Calculated properties

With PBEsol on HSE06 geometries, we obtain for a substitutional C impurity at the B site paired with a substitutional Mg impurity at the B site in hexagonal boron nitride (at the measured lattice, charge -1, spin 1/2, about C1 symmetry, nucleus: B with 3 N at 1.38 to 1.51 Å, 2.59 Å from the atom with the most spin) (remark: this charge is never the stable one) an isotropic ¹¹B hyperfine coupling a of 2.03 MHz, an axial ¹¹B hyperfine coupling b (A∥ = a + 2b) of 2.12 MHz, a quadrupole coupling eQVzz/h of ¹¹B of 3.08 MHz and a net spin on the atom (in its Voronoi cell) of 0.035 electrons.